Calculations on Er substituting for In (site 2 of 2) in In2Al4N5As (P3m1) (1 in 8) with PBEsol (remark: doubtful) yield a net spin moment of the cell of 2.847 μB and a largest spin moment on one atom of 2.658 μB. With PBEsol, we obtain for a neutral Pd vacancy in Na2PdO3 (C2/m) (36-atom cell) a net spin moment of the cell of 4 μB and a largest spin moment on one atom of 0.346 μB. With r2SCAN, we obtain for Au(Zn) in CaNa2O4Zn2 (C2/m) (1 out of 6) a net spin moment of the cell of 1 μB and a largest spin moment on one atom of 0.218 μB. With r2SCAN, we obtain for V(Ac) (q = 0) in Ac2MgO4 (I4/mmm) (periodic cell with 35 atoms) a net spin moment of the cell of 3 μB and a largest spin moment on one atom of 0.316 μB. With HSE06, we obtain for Se(Br) (2-fold site) in potassium tribromide (R-3m) (1 out of 24) a net spin moment of the cell of 1 μB and a largest spin moment on one atom of 0.588 μB. With TASK, we obtain for substitutional vanadium on the titanium site in MoSTe3Ti (P3m1) (1 out of 4) (remark: doubtful: the moment doesn't fit the electron count, so bands are partly filled on this k-mesh) a net spin moment of the cell of 1.889 μB and a largest spin moment on one atom of 1.929 μB. With LAK, we obtain for Ru(Ni) in CdI2-type nickel(IV) oxide (1 out of 9) a net spin moment of the cell of 2 μB and a largest spin moment on one atom of 1.700 μB. With r2SCAN, we obtain for H(i) (q = 0) in CuSe2Y (P3m1) (periodic cell with 36 atoms) a net spin moment of the cell of 1 μB and a largest spin moment on one atom of 0.221 μB. Calculations on V(Ba) (q = 0) in BaMg2S3 (Immm) (periodic cell with 30 atoms) with r2SCAN (remark: doubtful) yield a net spin moment of the cell of 1.926 μB. Calculations on S substituting for F in SrMnF6 (R-3m) (1 in 24) with LDA+U (remark: doubtful: the run may have ended in a false, metastable or unconverged electronic or spin state) yield a net spin moment of the cell of 13 μB. Calculations on N substituting for O in K2H2MnOF5 (P21/m) (1 in 4) with r2SCAN (remark: not the ground state) yield a net spin moment of the cell of 17 μB and a largest spin moment on one atom of 3.431 μB. Calculations on Ta(Bi) in α-bismuth iron oxide (1 out of 8) with mBEEF yield a net spin moment of the cell of 2 μB and a largest spin moment on one atom of 3.994 μB. Calculations on Sr(Na) in BKNa2O3 (Pmmn) (1 out of 8) with HSE06 (remark: doubtful) yield a net spin moment of the cell of 0.250 μB and a largest spin moment on one atom of 0.012 μB. With PBEsol, we obtain for Sr(K) in KLaO2 (P63/mmc) (1 out of 8) (remark: doubtful) a net spin moment of the cell of 0.221 μB and a largest spin moment on one atom of 0.010 μB. With r2SCAN+rVV10, we obtain for Cr substituting for Hg in Cu2HgSiS4 (Pmn21) (1 in 4) a net spin moment of the cell of 4 μB and a largest spin moment on one atom of 3.515 μB. Calculations on Te(Br) (1-fold site) in Br3InMg (Pnma) (dopant: Te, 8.33%) with PBEsol (remark: doubtful) yield a net spin moment of the cell of 0.400 μB and a largest spin moment on one atom of 0.156 μB. Calculations on Va(O) (q = 0) (site 2 of 4) in F2MnO8P2V (P-1) (periodic cell with 28 atoms) with LDA+U yield a net spin moment of the cell of 10 μB and a largest spin moment on one atom of 3.738 μB. Calculations on Cd(Tl) in AsHgS3Tl (Cmce) (dopant: Cd, 25%) with HSE06 (remark: doubtful) yield a net spin moment of the cell of 0.500 μB and a largest spin moment on one atom of 0.163 μB. Calculations on Mn(Ni) (site 1 of 2) in caesium nickel fluoride (R3m) (1 out of 6) with r2SCAN yield a net spin moment of the cell of 7 μB and a largest spin moment on one atom of 4.388 μB. Calculations on Pb(Al) in Al3Ca3NbO14Si2 (P321) (1 out of 6) with PBEsol yield a net spin moment of the cell of 1 μB and a largest spin moment on one atom of 0.170 μB. With r2SCAN+rVV10, we obtain for a neutral N vacancy (next to 1 C) in CoC6N6H8O2 (C2/m) (46-atom cell) a net spin moment of the cell of 5 μB and a largest spin moment on one atom of 2.663 μB. With LDA, we obtain for P(S) in Mg2OS (Pmmn) (1 out of 8) a net spin moment of the cell of 1 μB and a largest spin moment on one atom of 0.628 μB. Calculations on a neutral Ca vacancy (site 2 of 2) in SrCa4S5 (C2/m) (30-atom cell) with r2SCAN+D4 (remark: doubtful: the moment doesn't fit the electron count, so bands are partly filled on this k-mesh) yield a net spin moment of the cell of 1.667 μB and a largest spin moment on one atom of 0.240 μB. With PBEsol, we obtain for N(S) (site 1 of 3) in BaCaGeS4 (P21/m) (1 out of 16) a net spin moment of the cell of 1 μB and a largest spin moment on one atom of 0.465 μB. Calculations on V(N) (q = 0) (site 8 of 8) in Al2Ga3In3N8 (Pm) (periodic cell with 32 atoms) with r2SCAN (remark: doubtful) yield a net spin moment of the cell of 0.250 μB and a largest spin moment on one atom of 0.019 μB. Calculations on V(Ti) (q = 0) (next to 4 Cu and 4 Ru) in Cu2RuTi3 (P4/mmm) (periodic cell with 24 atoms) with r2SCAN+D3(BJ) (remark: doubtful) yield a net spin moment of the cell of 5.745 μB. With N12, we obtain for P(S) in Cl3MoS (P-1) (1 out of 8) a net spin moment of the cell of 7.001 μB and a largest spin moment on one atom of 0.792 μB. With r2SCAN+rVV10, we obtain for Pb substituting for Tl in NaMoTl2F6 (Fm-3m) (1 in 6) a net spin moment of the cell of 9.908 μB and a largest spin moment on one atom of 1.972 μB. Calculations on V(As) (q = 0) (site 2 of 3) in Al3As3InP (P3m1) (periodic cell with 32 atoms) with PBEsol (remark: doubtful: the moment doesn't fit the electron count, so bands are partly filled on this k-mesh) yield a net spin moment of the cell of 0.778 μB and a largest spin moment on one atom of 0.070 μB. With PBEsol, we obtain for V(La) (q = 0) (6-fold site) in La4N2O3 (C2/m) (periodic cell with 45 atoms) a net spin moment of the cell of 2.997 μB and a largest spin moment on one atom of 0.863 μB. With r2SCAN, we obtain for Cr(Al) in tialite (dialuminium titanium pentaoxide) (dopant: Cr, 25%) a net spin moment of the cell of 3 μB and a largest spin moment on one atom of 2.465 μB. Calculations on Mn(Cu) in CuHfInSe4 (Imma) (1 out of 4) with WC (remark: doubtful: the moment doesn't fit the electron count, so bands are partly filled on this k-mesh) yield a net spin moment of the cell of 5.163 μB and a largest spin moment on one atom of 4.335 μB.